monoclinic Na₅HBr₃F [Cm] by HSE06 → m_e* 0.74 m0